We ran DFT-HSE06 on NaSnSbTe3 (space group C2/m) and found that its calculated minimum direct band gap is 0.57 eV and its calculated band gap including spin-orbit coupling is 0.30 eV.
We ran DFT-HSE06 on pyrargyrite (silver orthothioantimonite) (space group R3c) and found that its calculated minimum direct band gap is 2.32 eV and its calculated band gap including spin-orbit coupling is 1.64 eV. Experiment gives it an optical gap of 1.93 eV (pyrargyrite, single crystal, 300 K, synthetic crystal, absorption edge).
We ran DFT-HSE06 on normal spinel magnesium orthostannate (space group Fd-3m) and found that its calculated minimum direct band gap is 3.77 eV and its calculated band gap including spin-orbit coupling is 3.76 eV.
When Hg2ZnTe3 (space group Cc) is calculated with r2SCANh, the calculated minimum direct band gap is 0.66 eV and the mass density is 7.19 g cm⁻³.
When LiMgBN2 (space group I-4m2) is calculated with DFT-HSE06, the calculated minimum direct band gap is 4.70 eV.
When Ag2TiTeO6 (space group R3) is calculated with DFT-HSE06, the calculated minimum direct band gap is 2.68 eV, the calculated band gap including spin-orbit coupling is 2.60 eV, the mass density is 6.07 g cm⁻³ and the decomposition energy ΔE_d (compound minus competing phases) is -7 meV/atom.
We ran DFT-HSE06 on CdInPSe (space group R3m) and found that its calculated minimum direct band gap is 1.36 eV.
When Sr2La2O5 (space group Cmce) is calculated with DFT-PBEsol, the calculated minimum direct band gap is 3.40 eV.